Computed values

When the gas-phase insertion Si(CH3)3(N(CH3)2) + SiCl2 → CH3N(CH3)Si(CH3)2SiCl2CH3 is calculated with PW6B95-D3(BJ)//ωB97X-D3(BJ), the ΔH of reaction at 298 K is -155.2 kJ mol⁻¹.